{"formula": "AgCuAl6", "sg": "No. 123", "xc": "PET-OMAD-S (machine-learned potential)", "G_VRH [GPa]": 31.01, "isotropic Young's modulus in the Voigt–Reuss–Hill (VRH) scheme [GPa]": 83.29, "elastic stiffness coefficient c11 [GPa]": 123.6, "elastic stiffness coefficient c12 [GPa]": 70.38, "elastic stiffness coefficient c13 [GPa]": 66.95, "elastic stiffness coefficient c33 [GPa]": 140.9}
{"formula": "scandium aluminate", "sg": "No. 8", "xc": "MACE-MPA-0+D3(BJ) (machine-learned potential)", "G_VRH [GPa]": 77.64, "isotropic Young's modulus in the Voigt–Reuss–Hill (VRH) scheme [GPa]": 195.4, "isotropic Poisson ratio (VRH)": 0.259, "isotropic aggregate VP [km s⁻¹]": 7.940, "transverse elastic wave velocity in the polycrystal [km s⁻¹]": 4.531, "Debye temperature (elastic) [K]": 683.9, "observed": "ScAlO3 (perovskite, Pnma): shear modulus = 140 GPa (isotropic aggregate), longitudinal speed of sound = 10.08 km/s (isotropic aggregate), transverse speed of sound = 5.72 km/s (isotropic aggregate value)"}
{"formula": "Ga2AlSb3", "sg": "I-4m2", "xc": "SevenNet-l3i5 (machine-learned potential)", "G_VRH [GPa]": 17.07, "isotropic Young's modulus in the Voigt–Reuss–Hill (VRH) scheme [GPa]": 43.38, "elastic stiffness coefficient c11 [GPa]": 56.69, "elastic stiffness coefficient c12 [GPa]": 14.61, "elastic stiffness coefficient c13 [GPa]": 23.21, "elastic stiffness coefficient c33 [GPa]": 48.22}
{"formula": "Cr", "sg": "Im-3m", "xc": "MEAM (force field)", "G_VRH [GPa]": 124.3, "isotropic Young's modulus in the Voigt–Reuss–Hill (VRH) scheme [GPa]": 306.5, "elastic stiffness coefficient c11 [GPa]": 344.0, "elastic stiffness coefficient c12 [GPa]": 115.1, "elastic stiffness coefficient c44 [GPa]": 131.3, "isotropic Poisson ratio (VRH)": 0.233, "observed": "shear modulus = 117 GPa (bcc), Young's modulus = 279 GPa (bcc), C11 = 350 GPa (single crystal, 293 K), C12 = 67.8 GPa (single crystal, 293 K), C44 = 100.8 GPa (single crystal, 300 K), Poisson's ratio = 0.21 (isotropic)"}